rev-vdW-DF2 predicts that SnTiTe₄ (space group #164) (at 3 gigapascals) has a (V − V_0)/V_0 of -7.203 %.
GGA-PBEsol predicts that Cd₂MgSe₃ (space group #119) (remark: doubtful) has a mean electronic dielectric constant ε_∞ of 6.569.
GGA-PBEsol predicts that Li₂AgBi (space group #225) (at the lattice parameters of Li₂AgSn) has a mean nearest-neighbor separation of 2.784 angstrom and a mean Bi-site bond distance (CN = 8) of 2.784 angstrom.
Stillinger-Weber (force field) predicts that Zn2SSe (space group P3m1) (+0.75% uniaxial strain along [11-20]) (remark: without LO-TO splitting) has a top zone-centre optical mode of 445 cm⁻¹.
GGA-PBE gives GaAl2PAs2 (space group P3m1) (+2.25% biaxial strain in the (0001) plane) (remark: doubtful) a static dielectric constant ε_0 of 13.2.
GGA-PBE predicts that TiMo₂ (space group #69) (+1% strain applied along the [010] axis) has a maximum distance from Ti to its first-shell neighbors of 2.792 angstrom and a mean transverse strain ε_trans of -0.302 %.
MACE-MPA-0+D3(BJ) (machine-learned potential) gives LaLuAl₂O₆ (space group #155) (+1% strain applied along the [0001] axis) a cell volume per atom of 10.5 A^3/atom.
SevenNet-0 (machine-learned potential) predicts that LuScTa₂O₈ (space group #3) (+2.25% [001] uniaxial strain, lateral dimensions fixed) has a strain energy per atom of 5.236 meV atom⁻¹ and a stress along the uniaxial loading direction (positive for tension) of 6.008 GPa.
HSE06@PBE gives a sheet of Bi2Sb4Te9 (+2% biaxial strain in its plane) an ionisation energy of 5.43 eV.
GGA-PBE gives LiNbO₃ (space group #12) (-0.75% isotropic strain within the (010) plane) a maximum distance from O to its first-shell neighbors of 2.082 angstrom and a strain perpendicular to the (010) plane of 0.282 %.
PBE+U gives Sr2EuIn7 (space group Cmcm) a largest atomic spin magnetic moment of 6.760 μB.
GGA-PBE gives InGa₃P₃Sb (space group #25) an enthalpy of formation of -0.26 eV atom⁻¹.